Simulation summary

[HSE06] LaRuRhAs2 (lanthanum ruthenium rhodium arsenide) in #119, neutral Rh-on-La antisite, 25-atom supercell, elemental reference states (remark: doubtful: it includes the strain energy of another functional's geometry): formation energy E_f = 3.5 eV
[HSE12s] CsAu2P (cesium gold phosphide) in #63, (010) surface plane, film thickness 21.6 Å: conduction band minimum below the vacuum level = 1.9 eV
[r²SCAN+D3(BJ)] Al2S3 (aluminium sulfide) in #36: electron effective mass m* = 0.56 m₀
[optPBE-vdW] LaVNiP2 (lanthanum vanadium nickel phosphide) in #119, (100) surface plane, film thickness 7.6 Å (remark: doubtful: it includes the strain energy of another functional's geometry): surface energy γ = 1.3 J m-2